Calculated properties

Compound; System; Method; Transition-state interatomic distance of the W–C bond made in the reaction [Å]; Transition-state interatomic distance of the Zn–Cl bond made in the reaction [Å]; Transition-state interatomic distance of the C–Zn bond broken in the reaction [Å]; Transition-state interatomic distance of the W–Cl bond broken in the reaction [Å]; Lower bound on the TS imaginary frequency [cm-1]
α-cristobalite SiO₂(101) surface with a single-silanol density of 4.9 nm⁻²; "reaction O-WCl4* + ZnEt2 → O-WEtCl3* + ZnEtCl (ligand swap with a co-reactant; following O-H* + WCl5 → O-WCl4* + HCl; the grafted W is bonded to one O and one OH of the surface), 1.63 nm² cell"; r2SCAN+rVV10; 2.57; 3.47; 2.02; 2.36; 137